Calculated properties

We ran r²SCAN on a layered LiRhO2(10-17) slab (terminated by half a plane of Li, with O beneath, from the bulk band edges) and found that its electron affinity is 2.3 eV. When O18 Sr1 V13 (P1) is calculated with r2SCAN+U, the formation energy is -2.5 eV/atom. When a B1 S3 Sc4(110) slab (Cmmm) (terminated by half a plane of S, with 2 Sc beneath) is calculated with r²SCAN, the work function Φ is 4.8 eV. We ran r2SCAN+rVV10 on a dilute Cu solute in In3Te4 (R-3m) (remark: it replaces In) and found that its solution enthalpy at the solid solubility limit is 0.77 eV and its change in volume on solute incorporation is -2.2 Å³ per solute atom. We ran r2SCAN with HSE06 band edges on As-site O in As1 Cu1 Sr1 (P63/mmc) and found that its (+/0) defect level above the top of the valence band is 0.04 eV, its (+/0) defect level below the bottom of the conduction band is 0.50 eV, its (0/-) defect level above the top of the valence band is 0.36 eV and its (0/-) defect level below the bottom of the conduction band is 0.17 eV. We ran HSE on a Hf1 O6 Pt1 Sr2(001) slab (P21/c) (Sr2O2-terminated, with 2 O beneath, from the bulk band edges) and found that its ionization potential is 4.1 eV. We ran r2SCAN with HSE06 band edges on Ca-site Tb in Ag1 Bi1 Ca2 S4 (Fmm2) (remark: 4f levels left out) and found that its (+/0) defect level above the top of the valence band is 1.31 eV and its (+/0) defect level below the bottom of the conduction band is 0.00 eV. When Mo-site Nd in Mo1 Te2 (P-6m2) (site 1a at 0 0 0) is calculated with r2SCAN+rVV10 with HSE06 band edges (remark: further charges may be stable), the zero-phonon line for electron capture in charge state 0 is 0.82 eV, the lattice reorganization energy λ (e⁻ capture, initial q = 0) is 0.09 eV, the peak emission energy E_em for electron capture at charge 0 (if radiative) is 0.73 eV and the photoluminescence linewidth at room temperature for recombination of a conduction-band electron with the defect in charge state 0 is 0.16 eV. We ran r²SCAN on a 1H-CaAlSi(0001) slab (P-6m2) (Ca-terminated, with AlSi beneath) and found that its work function Φ is 3.1 eV. We ran r2SCAN with HSE06 band edges on La2 O6 Pd1 Zn1 (P21/c) and found that its p-type limit of E_F − E_V is 1.18 eV and its n-type pinning energy below the conduction band minimum is 0.70 eV. We ran r2SCAN with HSE06 band edges on Si-site B in O2 Si1 (Cc) (site 4a at 0 0.13 0) (remark: further charges may be stable) and found that its zero-phonon line for electron capture in charge state 0 is 4.34 eV, its lattice reorganization energy λ (e⁻ capture, initial q = 0) is 1.60 eV, its ⟨ħω⟩ (e⁻ capture, initial q = 0) is 100 meV, its Huang–Rhys factor S (lower bound, electron capture, q = 0) is 16.0, its classical barrier for nonradiative electron capture in the 0 charge state is 1.17 eV and its peak emission energy E_em for electron capture at charge 0 (if radiative) is 2.74 eV. We ran r²SCAN on the (001) surface of monoclinic AlNbO4 (C2/m) (ending in O over AlO) and found that its Δz of surface O (positive away from the slab center) is -0.04 Å. We ran r²SCAN on an Au1 Ca1 In1(100) slab (Pnma) (Ca-terminated, with In beneath) and found that its directionally averaged tensile surface stress is 0.3 N/m. We ran r2SCAN with HSE06 band edges on a missing Bi atom in Bi1 O4 Te1 (C2) (site 4c at 0.23 0.51 0.1) (remark: further charges may be stable) and found that its unpaired electron count at charge +1 is 0.00, its unpaired electron count at charge 0 is 1 and its unpaired electron count at charge -1 is 0.00. We ran r²SCAN on Cu2ZnO4 (Fd-3m) and found that its formation energy is -0.9 eV/atom. We ran r²SCAN on a Ba1 O6 Pt1 Ta1(10-11) slab (P312) (terminated by 2 O, with Ta beneath) and found that its work function Φ is 6.1 eV. We ran HSE on Y-site Zr complexed with a missing O atom in cubic Y2O3 (Ia-3) (remark: at or just beyond a band edge in HSE06) and found that its (2-/3-) defect level above the top of the valence band is 5.89 eV and its (2-/3-) defect level below the bottom of the conduction band is -0.24 eV. We ran r²SCAN on dilute Ge-site B in ε1-Cu3Ge (Pmmn) and found that its solution enthalpy at the solid solubility limit is 1.75 eV and its change in volume on solute incorporation is -6.7 Å³ per solute atom. We ran r²SCAN on the (Ta_W + W_Ta) defect complex in Ta1 W3 (P4/mmm) (charge: 0) and found that its site-exchange energy for two neighboring atoms is -0.01 eV. When the (11-1) surface of petedunnite (CaZnSi2O6) (C2/c) (ending in CaO over SiO, from the bulk band edges) is calculated with HSE, the ionization potential is 7.1 eV. We ran r2SCAN with HSE06 band edges on a missing Ge atom in Ga2 Ge1 Se1 (I-42d) (remark: further charges may be stable) and found that its zero-phonon energy for hole capture at a centre of charge -1 is 0.72 eV, its reorganization energy for hole capture by the q = -1 defect is 0.33 eV, its average phonon energy for hole capture in charge state -1 is 8 meV, its lower limit on the Huang–Rhys factor for hole capture by a center of charge -1 is 39.4, its classical activation energy for non-radiative capture of a hole by the defect with charge -1 is 0.12 eV and its peak photon energy emitted if hole capture by the -1 charge state is radiative is 0.40 eV. We ran r2SCAN+rVV10 on Au1 Cu1 Te1 (C2/m) and found that its interlayer d-spacing of the bulk is 7.71 Å and its distance of closest approach between atoms of different layers is 3.82 Å. We ran r²SCAN on Mo1 N2 (P-6m2) and found that its calculated min. direct gap is 1.30 eV. When the B self-interstitial in wurtzite BP (in the growth that favours it most) is calculated with r2SCAN with HSE06 band edges, the formation energy at the VBM for charge state +2 is 5.94 eV, the formation energy at the VBM for charge state +1 is 5.20 eV and the formation energy at the VBM for charge state -1 is 7.85 eV.